Calculated properties

Calculations on tetragonal FrLiZnPo2 (space group I-4m2) with DFT (PBEsol) yield an elastic Debye temperature of 138.3 K.

Calculations on monoclinic Mn2FePtPd8 (space group Cm) with PET-OMat-S (machine-learned potential) yield an elastic Debye temperature of 311.7 K.

With PET-OMat-S+D3(BJ) (machine-learned potential), we obtain for Ag2CdSnTe3Se (space group Cm) an elastic Debye temperature of 143.5 K.

With r2SCAN meta-GGA, we obtain for monoclinic SrYAu2Zn2 (space group C2/m) an elastic Debye temperature of 186.1 K.

With r2SCAN meta-GGA, we obtain for monoclinic Sr3Pd2Sn3 (space group C2/m) an elastic Debye temperature of 209.2 K.

With r2SCAN meta-GGA, we obtain for monoclinic Lu4S5O3 (space group Cm) an elastic Debye temperature of 272.0 K.

Calculations on Cd4LaLi (space group Pmma) with PET-OMAD-S (machine-learned potential) yield an elastic Debye temperature of 151.6 K.

Calculations on monoclinic Cd2Ge2PAs3 (space group C2) with DFT (PBEsol) yield an elastic Debye temperature of 274.1 K.

Calculations on monoclinic Zr3Zn4In2 (space group C2/m) with DFT (PBEsol) yield an elastic Debye temperature of 382.4 K.

Calculations on monoclinic CaAlGeO4F (space group C2/c) with SevenNet-l3i5 (machine-learned potential) yield an elastic Debye temperature of 568.7 K.

With EAM (force field), we obtain for Ti4Cu5Ag (space group Cmmm) (remark: doubtful: it relaxed to a cell whose proportions differ from the given one's by over 8%) an elastic Debye temperature of 278.4 K.

Calculations on Hg6TeSSe4 (space group Cm) with SOGGA yield an elastic Debye temperature of 142.7 K.